Simulation summary

1. cubic Y2O3 in Ia-3, yttrium-site lithium, at the 8a Wyckoff position with 6 O nearest neighbours, average distance 2.28 Å: hybrid DFT (HSE06) (remark: this charge state isn't settled) nearest-neighbour Li–O distance, charge state 0 2.02 Å, Li dopant offset from the lattice site at q = 0 0.38 Å
2. triclinic ordered Hf0.5Zr0.5O2 in P-1, lithium at an interstitial site, ordered alloy: DFT (r2SCAN) nearest-neighbour Li–O distance, charge state 0 1.83 Å